Crystal & Space group & Method & Remark & Result \\
\hline
Cd3InGa2Sb3S3 & Cm & r2SCAN & - & computed band gap 0.33 eV \\
Rb2KInBr4 & P2/m & r2SCAN & - & theoretical density 3.438 g cm⁻³; mean NN distance 3.358 angstrom; unit-cell edge length a 8.276 angstrom; unit-cell edge length b 4.794 angstrom; cell length c 8.319 angstrom; angle between the a and c axes of the conventional cell 109.4 ° \\
BiScLi$_2$Te$_4$ & P2/m, No. 10 & PBEsol & doubtful & m$_e$* 0.57 m_0 \\
Zn$_2$Mg$_2$S$_3$Te & R3m, No. 160 & PBEsol & - & computed minimum direct band gap 0.214 eV \\
InAuTe$_4$ & C2/m, No. 12 & PBEsol & - & DOS near E$_F$ (about ±0.2 eV) 0.525 states/eV per atom \\
Cu$_3$FrS$_2$ & P$\bar{3}$m1, No. 164 & r2SCAN & - & ε$_s$ 6.5 \\
gamma-H$_4$NBr & P4/nmm, No. 129 & AFQMC & - & cohesive energy E$_c$ 3.199 eV atom⁻¹ \\
TiPt3S6Te2 & P3m1 & rVV10 & - & lowest zone-centre optic mode frequency (negative when imaginary) -101.1 cm^-1 \\